DFT results

Crystal & Case & Method & Remark & Result \\
\hline
β-phase Si$_3$N$_4$ (0001) surface with areal densities of 6.0 NH$_2$/nm² and 6.0 NH/nm² & band of the symmetric N-H stretch of NH2 bonded to Mo (one mode per cell) at the reacting site after the step N-MoF5* + NH3 → N-MoF4(NH2)* + HF (earlier: MoF6 binds at N-H and loses F as HF; one surface proton had also moved), in-plane cell area of 1.5 nm² & PBEsol & not checked against measurements; the product may have lower forms & out-of-plane IR intensity per cell 18 km/mol \\
H-covered 4H-SiC(0001) & band of the Si-H stretch of SiH bonded to three C (one mode per cell) at the reacting site before the step SiH3(g) + H* → SiH4(g) (at a surface Si atom), in-plane cell area of 1.0 nm² & PBEsol & not checked against measurements; rough, from few k-points & absolute IR intensity A per cell (E ∥ surface, both directions summed) 0.0 km/mol \\
clean 2×1-reconstructed Si(001) surface & band of the Ge-Si stretch of SiH2 bonded to C and Ge (mixed with the motion of the slab's own bonds; one mode per cell) at the reacting site after the step SiH3CH3(g) → SiH2CH3* + H* (at the two atoms of one dimer (bare Si and bare Ge)), in-plane cell area of 2.4 nm² & PBEsol & not checked against measurements; the product may have lower forms & out-of-plane IR intensity per cell 0.0 km/mol \\
Ge(100)-(2×1), with one H on each dimer atom & band of the N-C stretch of CH2 bonded to C and N (mixed with the N-C stretch of CH3 bonded to N; skeletal bend at Hf bonded to Ge and three N; one mode per cell) at the reacting site after the step Ge-H* + Hf(NEtMe)4 → Ge-Hf(NEtMe)3* + HNEtMe, 1.3 nm² cell & PBEsol & not checked against measurements; the product may have lower forms; rough, from few k-points & absolute IR intensity A per cell (E ∥ surface, both directions summed) 20 km/mol \\
OH-terminated α-cristobalite SiO$_2$(101) with 4.9 single Si-OH groups per nm² & band of the O-H stretch of OH bonded to Si (2 modes per cell) at the reacting site before the step Hf-O-H* + HfCl4 → Hf-O-HfCl3* + HCl (earlier: HfCl4 binds at O-H and loses Cl as HCl, then H2O replaces the grafted group's Cl with OH, releasing HCl (three times)), in-plane cell area of 1.6 nm² & rev-vdW-DF2 & not checked against measurements & out-of-plane IR intensity per cell 7.5 km/mol \\
amorphous HfO2 with 6.7 F per nm² & band of the Hf-F stretch of F bonded to Hf (mixed with the antisymmetric Hf-O stretch of O bonded to three Hf; one mode per cell), 1.2 nm² cell & PBEsol & not checked against measurements; one small patch, and a learned potential made the glass & out-of-plane IR intensity per cell 140 km/mol \\
clean Si0.75Ge0.25(001)-2×1 & band of the umbrella of SiH3 bonded to Si (one mode per cell) at the reacting site after the step SiH4(g) → SiH3* + H* (at the two atoms of one dimer (bare Si and bare Si)), in-plane cell area of 2.4 nm² & r2SCAN+rVV10 & not checked against measurements; this method's intensities are noisy on Si and Ge, and weak ones by twofold or more; the product may have lower forms & out-of-plane IR intensity per cell 120 km/mol \\
hydroxylated (111) surface of bixbyite In$_2$O$_3$ with a bridging OH density of 3.4 nm⁻² & band of the skeletal bend at OH bonded to three In (mixed with the skeletal bend at In bonded to six O; one mode per cell) at the reacting site after the step O-H* + HfCl4 → O-HfCl3* + HCl, in-plane cell area of 1.8 nm² & rev-vdW-DF2 & not checked against measurements; noisy force constants; the product may have lower forms; less sure, as it couples to atoms that were held & out-of-plane IR intensity per cell 4.3 km/mol \\
hydroxylated alpha-Al$_2$O$_3$ (0001) carrying 15.3 × 10¹⁴ bridging OH/cm² & band of the umbrella of SiH3 bonded to O (one mode per cell) at the reacting site after the step O-H* + SiH3(NSi2H6) → O-SiH3* + disilazane, in-plane cell area of 1.4 nm² & rev-vdW-DF2 & not checked against measurements; the product may have lower forms & out-of-plane IR intensity per cell 91 km/mol \\
bare Ru(0001) & band of the Ru-N stretch of NH2 bonded to N and Ru (mixed with the skeletal bend at NH bonded to N and two Ru; one mode per cell) at the reacting site after the step N2H4 → NHNH2* + H* (N2H4 dissociates at a bond to H), 1.0 nm² cell & r2SCAN+rVV10 & not checked against measurements; the product may have lower forms & out-of-plane IR intensity per cell 0.2 km/mol \\
GaN(0001) with three NH$_2$ and one NH$_3$ per four surface Ga atoms (one adsorbate on each) & band of the torsion of NH2 bonded to Ga (the 3rd highest in wavenumber of 4 such; 3 modes per cell), in-plane cell area of 1.0 nm² & rev-vdW-DF2 & not checked against measurements; the slab has an unscreened polarization field & out-of-plane IR intensity per cell 1.6 km/mol \\
Si0.5Ge0.5(100), with OH on each dimer's Si and H on its Ge, on alternate sides of the row & band of the Ge-H stretch of GeH bonded to two Ge and Si (mixed with the Ge-H stretch of GeH bonded to Ge and two Si; one mode per cell), in-plane cell area of 1.2 nm² & rev-vdW-DF2 & not checked against measurements; one random arrangement of the alloy & out-of-plane IR intensity per cell 63 km/mol \\